PBEsol run on NbK3O2SeS (Cmm2, orthorhombic) finished: energy relative to the Cm order = 1.553 meV/atom